First-principles data

r2SCAN+rVV10 run on zb-AlN:B,Gd with B on 4.17% and Gd on 4.17% of cation sites, relaxed lattice parameters and positions (zero stress), one Al44B2Gd2N48 SQS, no configurational averaging (remark: not checked against measurements) finished: energy relative to the wurtzite phase = 53.7 meV per formula unit